Si2Se3 in P-31m, trigonal / rev-vdW-DF2 / density of states within about 0.2 eV of the Fermi energy: 0.379 states/eV per atom / shear modulus (VRH average): 16.97 GPa / aggregate Young's modulus Y (VRH): 44.12 GPa / second-order elastic constant C11: 102.4 GPa / second-order elastic constant C12: 34.42 GPa / second-order elastic constant C13: 14.57 GPa